DFT results

At the transition-state theory on r2SCAN+rVV10 level, the reaction C4H10O3P* + H* → BuPO3H2 at a full inhibitor layer of butylphosphonic acid (bound by BuPO3H2 + OH* → PC4H10O3* + H2O; 5.4 per nm²) on amorphous Al2O3 with 7.2×10¹⁴ OH/cm² (supercell area of 1.11 nm²) (remark: this method missed its lab check on layers' densities and losses; a higher saddle may lie on the way; one patch of a glass that a learned potential made; other bonds change too; the loss may only thin the layer; the slab has a lower form) shows a common logarithm of the net per-site reaction rate in s⁻¹ at 150 °C, competition from other reactions ignored of -1.1, a common logarithm of the net per-site reaction rate in s⁻¹ at 250 °C, competition from other reactions ignored of 1.6, a common logarithm of the net per-site reaction rate in s⁻¹ at 350 °C, competition from other reactions ignored of 3.4 and a common logarithm of the net per-site reaction rate in s⁻¹ at 450 °C, competition from other reactions ignored of 4.7. At the HSE06 + transition-state theory with a kT/h prefactor level, a regular Si-O bond near the interface of SiO2 on Si0.75Ge0.25(001) strained to Si (0.6 Å into the Si0.75Ge0.25 from interface 1, total charge 0, reaction: Si-O + H2 → Si-H + H-O) (remark: one path at one site in one model; not checked against measurements) shows a log10 of the ZPE-corrected reverse rate constant in s⁻¹ at 125 °C of 6.1 and a log10 of the ZPE-corrected reverse rate constant in s⁻¹ at 400 °C of 9.1. According to r2SCAN+rVV10, the etch step (*N)2(*NH)SiCl + HF(g) → (*N)2(*NH)SiF + HCl(g) (HF replacing Cl) on (0001) face of beta-Si3N4 bearing 6.0 chlorine atoms and 6.0 NH groups per square nanometer (in-plane cell area of 1.50 nm²) (remark: this method missed its lab check on barriers) has an activation energy from the adsorbed state of 1.63 eV, a transition-state energy relative to the separated reactants of 1.43 eV and a reverse activation energy relative to the adsorbed products of 2.28 eV. At the DFT-r2SCAN level, Ru on a lattice site (Ru_{Si}) in Si (charge-state-specific ground-state geometry) shows a defect relaxation volume for q = 0 of -2.8 Å3, a slope of the defect formation energy versus biaxial strain in the (001) plane (tensile positive) for charge state 0 of 21 meV/% and a slope of defect formation energy vs. axial tensile strain, uniaxial stress in the [110] direction, q = 0 of 10 meV/%. At the RPBE//rev-vdW-DF2 level, I adatom layer on CoSi(100) terminated by both Co and Si atoms (A = 1.17 nm²) (remark: not checked against measurements; at best metastable in rev-vdW-DF2) shows an integral formation energy per adsorbate at 7.7 nm⁻², referred to gaseous I2 of -0.54 eV. At the DD-r2SCAN level, a F–Li defect pair (F_{O}–Li_{Zn}) in ZnGaInO4 (space group P2/m, No. 10) (cation-ordered supercell, global-minimum configuration found per charge state) (remark: not checked against measurements) shows a defect relaxation volume for q = 0 of -1.8 Å3, a slope of the defect formation energy versus biaxial strain in the (001) plane (tensile positive) for charge state 0 of -35 meV/% and a slope of defect formation energy vs. axial tensile strain, uniaxial stress in the [100] direction, q = 0 of -13 meV/%. At the DFT-PBEsol level, the Σ49 (9-14)[11-2] symmetric tilt grain boundary in bcc Mo (remark: not checked against measurements) shows a W_sep of 4.69 J/m². At the transition-state theory on r2SCAN+rVV10 level, the reaction Hf(MeCp)2Me(OMe) → C14H19HfO* + H* (by C-H scission; Hf(MeCp)2Me(OMe) = methoxo(methyl)bis(methylcyclopentadienyl)hafnium) at a full inhibitor layer of (dimethylamino)trimethylsilane (bound by SiMe3(NMe2) → SiC5H14N* + ½ H2; 1.9 per nm²) on pristine Ru(0001) (1.57 nm² supercell, gas pressure 10 Pa) (remark: not checked against measurements; an unconfirmed saddle; the inhibitors move aside, over an unknown barrier; with estimated vibrations) shows an Arrhenius activation energy of the reaction from the adsorbed state at 250 °C of 0.41 eV, a log10(ν / s⁻¹) of the reaction out of the adsorbed state at 250 °C of 10.5, a log10(k/s⁻¹) from the adsorbed state at 250 °C of 6.5, a log10(k_rev/s⁻¹) at 250 °C of 9.2 and a lg of the reactive collision probability at the surface at 250 °C of -6.7. According to r2SCAN+rVV10, EtSH adsorbed on amorphous SiO2 with 4.1 OH per nm² (non-dissociative adsorption, θ = 0.69 nm⁻²) (remark: this method missed its lab check; one small patch, and a learned potential made the glass; the surface is metastable, as it has a lower form) has an energy of adsorption, negative when adsorption is favorable of -0.74 eV. According to HSE06 on r2SCAN+rVV10 geometries, layered hexagonal (held flat) Al0.83Sc0.17N with Gd on 12.5% of the cation sites (stress-free, one quasi-random Al34Sc8Gd6N48 cell) (remark: not checked against measurements; 4f levels left out) has a valence band top measured from that of the wurtzite phase, using anion alignment of 1.12 eV and a conduction band minimum relative to that of the wurtzite phase, anion-aligned of -0.50 eV. According to DFT-r2SCAN, a single N atom inserted into amorphous Ti42Si8N50 (in one cell, at the highest saddle of the easiest endless path, with nearby atoms Ti 1.94, Si 2.01, Ti 2.06 Å away) (remark: a learned potential made the glass) has a N net atomic charge (Bader partitioning) of -1.62 e, an approx. partial volume V_N of 3.9 Å3 and a maximum atomic displacement in the host (occurring for Ti) of 0.34 Å. According to transition-state theory with Eckart tunneling on PW6B95-D3(BJ)//ωB97X-D3(BJ), the exchange reaction SiH2Cl2(g) + AlI3(g) → SiH2ClI(g) + AlClI2(g) (remark: not checked against measurements) has a decadic logarithm of the reaction rate constant in cm³ per molecule per second at 100 °C in the high-pressure limit of -20.0, a decadic logarithm of the reaction rate constant in cm³ per molecule per second at 200 °C in the high-pressure limit of -19.0, a decadic logarithm of the reaction rate constant in cm³ per molecule per second at 300 °C in the high-pressure limit of -18.2 and a decadic logarithm of the reaction rate constant in cm³ per molecule per second at 400 °C in the high-pressure limit of -17.7. At the ωB97X-D3(BJ) level, the gas-phase oxidative addition MoCp2 + SiH4 → MoH(SiH3)Cp2 shows a transition-state entropy at 298 K and 1 bar (relative to the separated reactants, triplet path) of -150.7 J/(mol K) and a zero-point contribution to the transition-state enthalpy (relative to the separated reactants, triplet path) of 7.8 kJ/mol. According to r2SCAN+rVV10//rev-vdW-DF2, TiF4* + H* → TiF3* + HF* on Al-terminated Al3Ti(110) (remark: this method puts whole depositions too far uphill; may include the slab's own magnetism) has a reaction energy with each species adsorbed separately of 2.30 eV. At the rev-vdW-DF2 level, CH3NCH2 adsorbed on Si-terminated tetragonal MoSi2(112) (remark: this method missed its lab check) shows an Ead (negative = bound) of -1.63 eV and a ΔE_form with CH4, NH3 and H2 gases as the energy reference of 1.47 eV. According to RPBE//rev-vdW-DF2, the reaction MoNCl4* → MoNCl3* + Cl* on Mo/N-terminated β-Mo2N(001) has an intrinsic activation energy of the surface step, from the adsorbed reactant of 1.19 eV. At the r2SCAN+rVV10 level, monoclinic (P21/c) HfO2 with La on 6.25% of the cation sites, compensating vacancies on 1.56% of the O sites and uncompensated vacancies on 3.12% of the O sites (stress-free, one quasi-random Hf30La2O61 cell) shows a monoclinic angle β of 98.4 ° and an average volume per cation of 34.51 Å3. According to ωB97X-D3(BJ), the transition state of the gas-phase reaction Si(CH3)2(N(CH3)2)2 + cyclo[OSiH2OSiH2OSiH2] → Si(CH3)2(N(CH3)2)(OSiH2OSiH2OSiH2N(CH3)2) (singlet path; second reactant: a molecular model of a siloxane ring of three Si; surface modeled: silica) has a d(Si–N) of the forming bond of 1.97 Å and a MBO of the forming Si–N bond of 0.61. According to ωB97M-V//ωB97X-D3(BJ), the dissociation of SeO2Cl2 into SeOCl2 and O in the gas phase (remark: not checked against measurements) has a ΔE_diss(0 K) of 2.13 eV. At the DFT-r2SCAN level, a single interstitial Ba atom in a-Al2O3 (charge state +2, averaged over cells) (remark: a learned potential made the glass) shows a Q_Bader(Ba) at the saddle point of the migration path of 1.50 e, a total spin moment at the transition state (TS) of the hop of 0 Bohr magnetons, a shortest interatomic distance to Ba at the migration transition state of 2.35 Å and an elastic strain energy of the glass network at the migration transition state of 5.03 eV. At the ωB97M-V/C-PCM//B3LYP-D4 with no outer waters level, NH3 binding to [Pd(NH3)2(H2O)2]²⁺ in water (giving [Pd(NH3)3(H2O)]²⁺ + H2O) (remark: the same calculation in ωB97M-V/SMD missed its lab check) shows a log K for binding at 25 °C of 12.2. According to optB88-vdW//rev-vdW-DF2, the bond scission of adsorbed PF3 that gives PF2* and F* on rhodium (211) (remark: the same calculation in rev-vdW-DF2 missed its lab check) has an intrinsic activation energy of the surface step, from the adsorbed reactant of 0.68 eV and an apparent activation energy relative to the gas-phase reactant of -1.17 eV. According to B2GP-PLYP-D3(BJ)//ωB97X-D3(BJ), the electron-induced cleavage of a free W(CO)3(NH3) molecule into neutral W(CO)3, the NH3⁺ fragment ion and 2 outgoing electrons (remark: not checked against measurements) has a reaction threshold energy from thermochemistry at 0 K of 11.74 eV. According to BEEF-vdW on rescaled rev-vdW-DF2 geometries, a single Sb-for-Ni substitution 0.2 Å under the mixed Al–Ni termination of NiAl(110) (relaxed Sb position: off-site) (remark: the same calculation in rev-vdW-DF2 missed its lab check on pure metals) has an E_f(Sb_Ni) vs. SbH3(g) − 3/2 H2(g) and FM solid Ni of -1.19 eV and a solute segregation energy (zero at the corresponding site 4.2 Å deep, negative where this site is more stable) of -3.94 eV.